With r2SCAN+U, we obtain for TiVO4 (P21/c) a nearest-neighbour bond length d(V–O) of 1.89 Å and a nearest-neighbour bond length d(Ti–O) of 1.94 Å. With r2SCAN+rVV10, we obtain for RbSrBiCl6 (P-31c) a nearest-neighbour bond length d(Bi–Cl) of 2.72 Å, a nearest-neighbour bond length d(Sr–Cl) of 2.89 Å and a nearest-neighbour bond length d(Rb–Cl) of 3.24 Å. With r2SCAN+rVV10, we obtain for Cs2TeSe4 (C2/m) a distance between nearest selenium atoms of 2.37 Å, a nearest-neighbour bond length d(Te–Se) of 2.84 Å and a nearest-neighbour bond length d(Cs–Se) of 3.65 Å. Calculations on Na2Po (Fm-3m) with r2SCAN+rVV10 yield a nearest-neighbour bond length d(Na–Po) of 3.21 Å. With r²SCAN, we obtain for Zr4Co4Ge7 (I4/mmm) a nearest-neighbour bond length d(Co–Ge) of 2.44 Å, a distance between nearest germanium atoms of 2.46 Å and a nearest-neighbour bond length d(Zr–Ge) of 2.73 Å. With r2SCAN+rVV10, we obtain for HgSiSe3 (P-1) a nearest-neighbour bond length d(Si–Se) of 2.28 Å and a nearest-neighbour bond length d(Hg–Se) of 2.51 Å. Calculations on LaIr6Si4 (P-6m2) with r²SCAN yield a nearest-neighbour bond length d(Ir–Si) of 2.42 Å and a nearest-neighbour bond length d(La–Si) of 3.11 Å. With r²SCAN, we obtain for CaY2S3 (P-3m1) a nearest-neighbour bond length d(Y–S) of 2.72 Å and a nearest-neighbour bond length d(Ca–S) of 2.81 Å. With r²SCAN, we obtain for Li4RaAs2 (R-3m) a nearest-neighbour bond length d(Li–As) of 2.62 Å and a nearest-neighbour bond length d(Ra–As) of 3.52 Å. With r2SCAN+rVV10, we obtain for TlHgCdCl5 (C2/c) a nearest-neighbour bond length d(Hg–Cl) of 2.50 Å, a nearest-neighbour bond length d(Cd–Cl) of 2.54 Å and a nearest-neighbour bond length d(Tl–Cl) of 3.08 Å. Calculations on KAsP2O8 (P-3) with r²SCAN yield a nearest-neighbour bond length d(P–O) of 1.48 Å, a nearest-neighbour bond length d(As–O) of 1.81 Å and a nearest-neighbour bond length d(K–O) of 2.89 Å. Calculations on ScZnInSn (Pmmm) with r²SCAN yield a nearest-neighbour bond length d(Sc–Sn) of 3.03 Å and a nearest-neighbour bond length d(Zn–In) of 3.03 Å. Calculations on YMgAu2 (P4/mmm) with r²SCAN yield a nearest-neighbour bond length d(Mg–Au) of 2.90 Å and a nearest-neighbour bond length d(Y–Au) of 3.06 Å. Calculations on Rb4Sr3UO8 (R-3m) with r²SCAN yield a nearest-neighbour bond length d(U–O) of 2.12 Å, a nearest-neighbour bond length d(Sr–O) of 2.46 Å and a nearest-neighbour bond length d(Rb–O) of 2.87 Å. Calculations on Zr2CoGe2 (C2/m) with r²SCAN yield a nearest-neighbour bond length d(Co–Ge) of 2.30 Å and a nearest-neighbour bond length d(Zr–Ge) of 2.74 Å. With r2SCAN+rVV10, we obtain for K3Tl2S4 (C2/c) a nearest-neighbour bond length d(Tl–S) of 2.60 Å and a nearest-neighbour bond length d(K–S) of 3.14 Å. Calculations on Rb2YF5 (Pnma) with r²SCAN yield a nearest-neighbour bond length d(Y–F) of 2.18 Å and a nearest-neighbour bond length d(Rb–F) of 2.75 Å. With r²SCAN, we obtain for BaLa3Ag4 (P4/mmm) a nearest-neighbour bond length d(La–Ag) of 3.26 Å and a nearest-neighbour bond length d(Ba–Ag) of 3.45 Å. With r²SCAN, we obtain for BaZnGa2 (R-3m) a nearest-neighbour bond length d(Zn–Ga) of 2.62 Å and a nearest-neighbour bond length d(Ba–Ga) of 3.42 Å. With r²SCAN, we obtain for Dy3NS3 (Pnma) a nearest-neighbour bond length d(Dy–N) of 2.17 Å and a nearest-neighbour bond length d(Dy–S) of 2.71 Å. With r²SCAN, we obtain for LiMgCd6 (P-6m2) a nearest-neighbour bond length d(Li–Cd) of 3.00 Å and a nearest-neighbour bond length d(Mg–Cd) of 3.03 Å. With r²SCAN, we obtain for Zr2Nb3Ru (P6_3/mmc) a nearest-neighbour bond length d(Nb–Ru) of 2.68 Å and a nearest-neighbour bond length d(Zr–Nb) of 3.09 Å. Calculations on Rb2MnSnO4 (I-4) with r2SCAN+U yield a nearest-neighbour bond length d(Sn–O) of 1.96 Å, a nearest-neighbour bond length d(Mn–O) of 2.04 Å and a nearest-neighbour bond length d(Rb–O) of 2.83 Å. With r2SCAN+U, we obtain for Cs4CaMn3F12 (Im-3m) a nearest-neighbour bond length d(Mn–F) of 2.12 Å, a nearest-neighbour bond length d(Ca–F) of 2.26 Å and a nearest-neighbour bond length d(Cs–F) of 3.10 Å. Calculations on MoMnGaC (P6_3mc) with r²SCAN yield a nearest-neighbour bond length d(Mn–C) of 2.00 Å, a nearest-neighbour bond length d(Mo–C) of 2.11 Å and a nearest-neighbour bond length d(Mn–Ga) of 2.65 Å. With r²SCAN, we obtain for UTaB4 (P6/mmm) a distance between nearest boron atoms of 1.78 Å, a nearest-neighbour bond length d(Ta–B) of 2.44 Å and a nearest-neighbour bond length d(U–B) of 2.69 Å. Calculations on RbGaI2 (R-3m) with r2SCAN+rVV10 yield a nearest-neighbour bond length d(Ga–I) of 3.33 Å and a nearest-neighbour bond length d(Rb–I) of 3.60 Å. With r²SCAN, we obtain for Mg4CuAg2 (R-3m) a nearest-neighbour bond length d(Mg–Ag) of 2.72 Å and a nearest-neighbour bond length d(Mg–Cu) of 2.78 Å. With r²SCAN, we obtain for Mg3Co4Si4 (I-43m) a nearest-neighbour bond length d(Co–Si) of 2.13 Å and a nearest-neighbour bond length d(Mg–Si) of 2.81 Å. With r²SCAN, we obtain for Y2In3Sn3 (Pmmm) a distance between nearest indium atoms of 3.25 Å, a nearest-neighbour bond length d(Y–Sn) of 3.25 Å and a nearest-neighbour bond length d(In–Sn) of 3.26 Å. Calculations on Nd2SnS5 (Pbam) with r²SCAN yield a nearest-neighbour bond length d(Sn–S) of 2.58 Å and a nearest-neighbour bond length d(Nd–S) of 2.80 Å. Calculations on Ca2Rh3IrGe4 (P-4m2) with r²SCAN yield a nearest-neighbour bond length d(Ir–Ge) of 2.44 Å, a nearest-neighbour bond length d(Rh–Ge) of 2.44 Å and a nearest-neighbour bond length d(Ca–Ge) of 3.21 Å.